ordered Zn0.25Cd0.75S0.25Se0.25Te0.5 [Pm] / Stillinger-Weber (force field) / v_t (polycrystal): 2.137 km s⁻¹ / Debye characteristic temperature from elastic data: 232.3 K
ordered Mg0.5Zn0.5Se(010) slab [Pmc2_1], 21.3 Å film / MS0 (remark: doubtful: it includes the strain energy of another functional's geometry) / surface energy γ: 0.48 J m-2
In2Pd [Fm-3m] / r2SCAN / E_f: -0.48 eV/atom
InGaSe2 [P3m1], Bi substituting for Se (site 4 of 4), 1 in 16 / r²SCAN+D3(BJ) / energy of substitution: 2.28 eV
NaCl-type GaTe(110) slab, 10.2 Å film / PBEsol / workfunction: 4.60 eV
AuBaSbSe3(010) slab [P2_1/m], 6.1 Å film / HSE06 / ionisation energy: 5.12 eV
CuIrPdTi [F-43m], point defect Co_Ir, 1 in 8 / r2SCAN / electronic DOS in a window of about ±0.4 eV centered on the Fermi energy: 0.383 states/eV per atom / near-E_F spin polarization: -0.70 % / net spin magnetic moment per cell: 0.551 μ_B / maximum spin magnetic moment on a single atom: 1.568 μ_B
Al2Ni2Si2TaTi [Pmm2] / PBEsol / computed E_g: 0.00 eV
half-Heusler MgNiSb, point defect Ag_Mg, 1 in 8 / optPBE-vdW / electronic DOS in a window of about ±0.4 eV centered on the Fermi energy: 0.518 states/eV per atom
Fe2Ru2V3, (0001)-oriented film, about 12 Å thick (on the ordered crystal's own axes), with Ni for the outermost Fe / PBEsol / computed E_g: 0.00 eV
NbO6Ta2 [P4_2/mnm] / HSE06 (remark: doubtful: it includes the strain energy of another functional's geometry) / E_f: -2.65 eV/atom
CaInNSr2 [P4/mmm] / HSE06 / electronic DOS in a window of about ±0.4 eV centered on the Fermi energy: 0.630 states/eV per atom
Mo6NbTa2W3(001) slab [Immm], 6.7 Å film / HSEsol / electronic DOS in a window of about ±0.2 eV centered on the Fermi energy: 0.816 states/eV per atom
As2BaCdSr [Cmc2_1] / r²SCAN+D3(BJ)-ATM / electron band mass: 0.16 m₀
As2Hf6V [P31m], point defect Nb_Hf (12-fold site), 1 in 18 / OFR2 / electronic DOS in a window of about ±0.4 eV centered on the Fermi energy: 0.743 states/eV per atom
Ca2N2Sr [P-3m1] / PBEsol / average volume per atom: 18.1 Å3/atom
Pt2Te [P63/mmc], (0001) surface, 8.7 Å film / r2SCAN / workfunction: 5.05 eV
EuO4V, (001)-oriented film, about 11 Å thick / PBEsol / maximum spin magnetic moment on a single atom: 6.085 μ_B
Sc8Te [P-62m], point defect V_Sc^0 (12-fold site), 27-atom cell, Sc-rich / r2SCAN / energy of formation: 1.94 eV
beta1-AlCu3, point defect Mo_Al, 1 in 8 / PBEsol / energy of substitution: 2.82 eV
PdPtSeTe3, point defect V_Se^0 in a sheet, 24-atom cell / vdW-DF-C09 (remark: doubtful) / workfunction: 5.50 eV
Cl3Co [R-3], atomically thin sheet, 1 layer / r2SCAN / computed E_g: 1.82 eV
AuGaZr(110) slab [Pnma], 6.9 Å film / HSEsol+SOC / electronic DOS in a window of about ±0.2 eV centered on the Fermi energy: 0.428 states/eV per atom
Cl4Sr [P-1], point defect I_Cl (site 3 of 4), 1 in 24 / MS2 (remark: doubtful: it includes the strain energy of another functional's geometry) / energy of substitution: -0.39 eV
CsKCd2P2 [P-3m1] / r2SCAN / m_h* (harmonic average over directions): 0.139 m₀
NiSiZr [Pnma] / r2SCAN / electronic DOS in a window of about ±0.4 eV centered on the Fermi energy: 0.426 states/eV per atom
AsSc5Te5(100) slab [C2/m], 18.1 Å film / HSE06 / electronic DOS in a window of about ±0.2 eV centered on the Fermi energy: 0.423 states/eV per atom
AsCu4(110) slab [I4/m], 4.1 Å film / r²SCAN+D3(BJ) / workfunction: 4.28 eV
AgGaPd2 [P4/mmm] / r2SCAN / average volume per atom: 15.2 Å3/atom
MnCu2O5 [C2/m], neutral Mn-on-Cu antisite (4-fold site), 32-atom cell, from the pure elements / r²SCAN+rVV10 (remark: doubtful: it includes the strain energy of another functional's geometry) / energy of formation: -4.75 eV
PdS4Zr2 [I4_1/amd], point defect Zr_Pd^0, 28-atom cell, from the pure elements / r2SCAN / energy of formation: -0.92 eV
Ga3Mg3Pd2Rh [P-62m], point defect Li_Mg, 1 in 9 / r²SCAN+SOC (remark: doubtful: it includes the strain energy of another functional's geometry) / energy of substitution: 0.19 eV